DFT (r2SCAN) run on V_O near the SiO2/4H-SiC(1-100) interface, 1.3 Å into the amorphous SiO2 from interface 1, at a site bonded to 2 Si (remark: one site in one model; one charge is only metastable; not converged with the cell's size; the same calculation in HSE06 missed its lab check) finished: transition level above valence band of 4H-SiC (+1/0) = -1.44 eV